Q: What does r2SCAN give for trigonal Ru<sub>3</sub>AlNi<sub>2</sub> (P3m1, no. 156) (remark: doubtful: the cells may be in different spin or electronic states, so their differences needn't come from the stated change)?
A: The density of states within about 0.2 eV of the Fermi level is 0.783 states/eV per atom.

Q: What does TPSS give for tetragonal ordered AlAs<sub>0.25</sub>Sb<sub>0.75</sub> (P-4m2, no. 115)?
A: The mean electron mass is 0.17 m_e.

Q: What does optB88-vdW give for trigonal TiSn<sub>3</sub>S<sub>3</sub>Se<sub>5</sub> (P3m1, no. 156)?
A: The volume is 25 Å³/atom.

Q: What does HSE06 give for tetragonal Ti<sub>3</sub>RePd<sub>2</sub> (P4/mmm, no. 123)?
A: The energy of formation is -0.6 eV/atom.

Q: What does PET-OMat-S (machine-learned potential) give for SnSTe (F-43m)?
A: The volume is 29 Å³/atom.

Q: What does PET-MAD-S 1.6+D3(BJ) (machine-learned potential) give for zinc telluride (+2.25% shear strain between [001] and [110])?
A: The energy relative to the unstrained cell is 1.453 meV/atom and the shear stress is 0.742 GPa.

Task: estimate the PBEsol result for rhombohedral MgLa<sub>2</sub>FeSe<sub>6</sub> (R-3, no. 148).
Answer: bulk modulus 63 GPa

Task: estimate the r2SCAN result for trigonal Y<sub>2</sub>S<sub>2</sub>Te (P-3m1, no. 164).
Answer: energy of formation -2.2 eV/atom